Simulation summary

1. GaCl3 adsorbed on fluorinated bixbyite In2O3(111), with 10.1 F per nm², coverage 0.56 per nm², intact: ωB97M-V//r2SCAN+rVV10 (remark: not checked against measurements; one of several forms of this termination; counts from the monomer, though the vapour can be largely dimers; a bond of the surface opens) binding energy to the surface (negative if bound) -2.14 eV
2. AlH2(iPr-amd) adsorbed on Cu(111), iPr-amd: N,N'-diisopropylacetamidinate: optB88-vdW//rev-vdW-DF2 (remark: the same calculation in rev-vdW-DF2 missed its lab check; some starts fell apart, so it may be short-lived) ΔE_ads (negative for stable adsorption) -1.80 eV, E_f (vs. Al(s), CH4(g), NH3(g), H2(g)) 4.14 eV
3. CH3CH(CH3)CH2CH(CH3)CH3_ads on ruthenium (10-11): RPBE//rev-vdW-DF2 (remark: the same calculation in rev-vdW-DF2 missed its lab check) ΔE_ads (negative for stable adsorption) 0.44 eV, formation energy w.r.t. CH4(g) + H2(g) 5.26 eV
4. MoOCl3(ads) on Cl-precovered Mo(110) with an Cl areal density of 5.3 × 10^14 cm⁻², 1.12 nm² surface supercell: rev-vdW-DF2 (remark: this method missed its lab check on clean surfaces; the layer rearranges into a higher form than its reference, and a lower one may exist; it may split as it lands) ΔE_ads (negative for stable adsorption) -3.84 eV
5. Si2H6 adsorbed at the bare (101) facet of anatase-phase TiO2, adsorbed without dissociation, 0.86/nm²: rev-vdW-DF2//r2SCAN+rVV10 (remark: not checked against measurements; at best metastable, as a reacted form is lower in r2SCAN+rVV10) binding energy to the surface (negative if bound) -0.49 eV
6. atomic N adsorbed on TiN(111), with a full layer of O in the places of the next N, and H on one O in three, coverage of 1.08 × 10¹⁴ cm⁻²: r2SCAN+rVV10 (remark: not checked against measurements; an idealized termination; a bond of the surface opens) binding energy to the surface (negative if bound) -5.29 eV, adsorption energy relative to ½ N2 -0.49 eV
7. H2O adsorbed on bare amorphous Al2O3, coverage 0.90 per nm², intact: r2SCAN+rVV10 (remark: not checked against measurements; one small patch, and a learned potential made the glass; at best metastable, as a reacted form is lower in r2SCAN+rVV10) binding energy to the surface (negative if bound) -1.34 eV
8. CpH adsorbed on Rh(111) precovered with 7.9 CO per nm², 1.01 nm² surface supercell: RPBE//rev-vdW-DF2 (remark: the same calculation in rev-vdW-DF2 missed its lab check on clean surfaces) ΔE_ads (negative for stable adsorption) 0.45 eV, adsorption energy relative to that on the clean surface (positive = destabilized) 1.25 eV
9. atomic N adsorbed on amorphous SiO2 with 2.1 OSiMe3 and 2.1 OH per nm², coverage of 0.69 × 10¹⁴ cm⁻²: ωB97M-V//r2SCAN+rVV10 (remark: not checked against measurements; distant slab atoms move, so it may depend on the cell's size; one small patch, and a learned potential made the glass; the surface is metastable, as it has a lower form; at best metastable, as a reacted form is lower in r2SCAN+rVV10; a bond of the surface opens) binding energy to the surface (negative if bound) -1.06 eV, adsorption energy relative to ½ N2 3.95 eV
10. SiPh(OMe)3 adsorbed on bare β-Mo2N(001), coverage 0.69 per nm², intact: vdW-DF2 (remark: the same calculation in r2SCAN+rVV10 missed its lab check; the surface is metastable, as it has a lower form) binding energy to the surface (negative if bound) -2.25 eV
11. CF3 adsorbate on a bare germanium (100) substrate, p(2×2) buckled-dimer surface, adsorbed without dissociation, 0.78/nm²: RPBE-D3//r2SCAN+rVV10 (remark: the same calculation in r2SCAN+rVV10 missed its lab check) binding energy to the surface (negative if bound) -1.98 eV
12. SiCl4 adsorbed on bare hexagonal La2O3(0001), coverage 0.83 per nm², intact: RPA@PBEsol//r2SCAN+rVV10 (remark: not checked against measurements; at best metastable, as a reacted form is lower in r2SCAN+rVV10) binding energy to the surface (negative if bound) -1.51 eV
13. BH3_ads on nickel (111): RPBE//rev-vdW-DF2 (remark: the same calculation in rev-vdW-DF2 missed its lab check) ΔE_ads (negative for stable adsorption) -1.65 eV
14. (benzene)(1,3-cyclohexadiene)ruthenium adsorbed on hydroxylated monoclinic ZrO2(-111), with 4.5 bridging OH per nm², coverage 0.75 per nm², intact: rev-vdW-DF2//r2SCAN+rVV10 (remark: not checked against measurements) binding energy to the surface (negative if bound) -0.76 eV
15. HfI4 adsorbed on Ir(111)-(2×2)-O with 0.25 ML O in fcc hollows, adsorbed without dissociation, 0.98/nm²: rev-vdW-DF2 (remark: not checked against measurements; partly dissociated, with a bond stretched by over 18%; at best metastable, as a reacted form is lower in r2SCAN+rVV10; a bond of the surface opens) binding energy to the surface (negative if bound) -4.02 eV
16. BuNH2 adsorbed on amorphous Si2N2O with 1.7 NH2, 3.4 OH and 3.4 NH per nm², adsorbed without dissociation, 0.85/nm²: ωB97M-V//r2SCAN+rVV10 (remark: not checked against measurements; one small patch, and a learned potential made the glass; the surface is metastable, as it has a lower form) binding energy to the surface (negative if bound) -0.87 eV